First-principles data

surface reaction HN(CH₃)₂_ads → N(CH₃)₂_ads + H_ads on single-crystal Pt(111) by rev-vdW-DF2 -> stretched N-H bond length in the TS geometry (bond breaking) 1.88 Å, magnitude of the TS imaginary frequency with the slab atoms held fixed 435 1/cm, net Bader charge on the adsorbate in the activated complex 0.06 e, zero-point energy contribution to the forward activation barrier -0.25 eV
In-Zn-O in the amorphous phase (In:Zn at. ratio 1:5), O atom (bonded to 1 In and 3 Zn; 1.69 Å from the defect) at interstitial H (charge +1; as a hydroxyl; nearest metals Zn at 2.4 Å, Zn at 2.4 Å, Zn at 2.5 Å, Zn at 2.6 Å and Zn at 2.7 Å) by r2SCAN (remark: not checked against measurements; a learned potential made the glass; includes a lasting rearrangement of the glass; without the cell's charged background, about 0.2 eV higher per unit of positive charge; with the core hole its sign may differ) -> O 1s binding energy shift in the initial-state approximation, relative to the O mean in the pristine film 0.03 eV, O 1s binding energy shift in the initial-state approximation, relative to the same atom without the defect 0.01 eV
InP (indium(III) phosphide), P self-interstitial, charge +1, Cs symmetry, local vibrational mode: the 2nd highest of 7 found about its light atoms by r2SCAN -> harmonic vibrational wavenumber 402 1/cm, harmonic frequency calculated in the 64-atom host supercell with one k-point 399 1/cm
AlN (aluminium nitride) [P6₃mc], (0001) cleavage, wurtzite, cleaved between planes 1.90 Å apart, Al-terminated on one face and N-terminated on the other by r2SCAN -> number of broken bonds per unit area 12.0 per nm², P-wave modulus perpendicular to the plane 386 GPa
alpha-quartz silicon dioxide, defect pair of S substituting for O and the Na interstitial, charge 0, spin 1/2, about C1 symmetry, nucleus: O with 2 Si at 1.59 to 1.70 Å and 1 Na at 2.17 Å, 1.7 Å from the atom with the most spin by HSE06 -> p-orbital spin population in the atom's PAW sphere 0.009 electrons
Hf diffusion along the coincidence interface of Cu(111) with Si-terminated 3C-SiC(111), matched at 13:9 surface cells, rotated by 13.9°, SiC strained by -1.4% and -1.4% by PBEsol (remark: the same calculation in r2SCAN missed its lab check; an idealized interface) -> Q ∥ [-101] (incl. any defect formation) 2.15 eV, Q ∥ [1-21] (incl. any defect formation) 2.15 eV, activation energy in the easiest direction minus the bulk value 0.40 eV, minimum Qgb plus segregation energy, relative to lattice diffusion -0.48 eV
amorphous 4:1:1 indium-gallium-zinc oxide, O atom (neighbours Ga at 1.86 Å (which has 4 O), Zn at 2.02 Å (4 O), In at 2.24 Å (5 O), In at 2.43 Å (6 O); 2.14 Å from the defect) at an O vacancy (charge +2; the missing O was bonded to 2 In and 1 Ga; nearest metals In at 2.0 Å, Ga at 2.1 Å, In at 2.7 Å, Zn at 3.1 Å and Ga at 3.1 Å) by HSE06 on r2SCAN geometries (remark: such values missed their lab check; a learned potential made the glass) -> C_Q(¹⁷O) -2.44 MHz, asymmetry parameter η of the electric field gradient tensor 0.83
Al–amidinate cleavage in adsorbed [MeC(NMe)2]AlCl yielding surface-bound AlCl and MeC(NMe)2 fragments on Al/Ru-terminated RuAl(110), Me-amd: N,N'-dimethylacetamidinate by rev-vdW-DF2 (remark: this method missed its lab check) -> energy barrier for the surface reaction from the adsorbed initial state 0.12 eV
reaction Ru(C6H6)(chd)* → Ru(C6H6)* + chd* on Ru(10-15) precovered with 5.9 NH per nm², 1.69 nm² cell, chd: 1,3-cyclohexadiene by harmonic transition-state theory on RPBE//rev-vdW-DF2 (remark: the layer rearranges into a higher form than its reference, and a lower one may exist; the barrier may be far too high, as the path may not begin at the reactant's lowest pose; the search may have missed a lower arrangement of the layer; DFT didn't follow the whole path; may be too fast, as any rise to the separated fragments isn't counted; the reactant is unbound in this method, so this means little) -> log10 of the forward rate constant in s⁻¹ at 200 °C -1.3, log10 of the forward rate constant in s⁻¹ at 300 °C 1.2, log10 of the forward rate constant in s⁻¹ at 400 °C 2.9
β-Si₃N₄(0001) surface with 6.0 NH₂ and 6.0 NH groups per nm², C atom (in a molecule with no bond to the surface; bonded to N and 3 C; one of 2 alike) of intact adsorbed Mo(NtBu)2(NMe2)2, 0.67 nm⁻² coverage by r2SCAN ΔSCF on r2SCAN+rVV10 geometries (remark: its lab check passed, but had no case like this) -> BE(C 1s) relative to E_vac of the surface prior to adsorption (single-line experimental calibration) 290.62 eV
Ga vacancy near the Al₂SiO₅/GaN(0001) interface, in GaN, 6.1 Å from interface 1 (GaN (0001), Ga face, against Al₂SiO₅), 4 N neighbours by HSE06 (remark: one site in one model) -> total spin magnetic moment (q = -3) 0.00 Bohr magnetons, nearest N–N spacing across the vacancy for q = -3 3.46 Å
In-Zn-O in the amorphous phase (In:Zn at. ratio 1:2), In atom (bonded to 5 O; 3.13 Å from the defect) at interstitial H (charge -1; as a hydroxyl; nearest metals Zn at 2.4 Å, Zn at 2.5 Å, Zn at 2.5 Å, Zn at 2.5 Å and In at 3.1 Å) by HSE06 on r2SCAN geometries (remark: such values missed their lab check, which had only other elements; a learned potential made the glass; it may ionize in a larger cell; metals trap two of the electrons, and in HSE06 such forms are almost never as stable as charge +1; includes a lasting rearrangement of the glass; the sign means little, as η is near 1) -> ¹¹⁵In nuclear quadrupole coupling constant (C_Q) 202 MHz